Computed values

- W2Mo2SeTe7 (space group Pm), -1% uniaxial strain along [010]: GLLB-SC calculated bandgap 1.15 eV